First-principles data

## SrTa2N4 in Pnma
DFT-HSE06 results
calculated least direct gap: 1.89 eV
density: 9.63 g/cm³
energy above competing phases: -9 meV/atom

## Zr4O5N2 in I4cm, No. 108
DFT-HSE06 results
calculated least direct gap: 3.78 eV
calculated band gap with spin-orbit coupling: 3.62 eV
density: 6.04 g/cm³
energy above competing phases: 15 meV/atom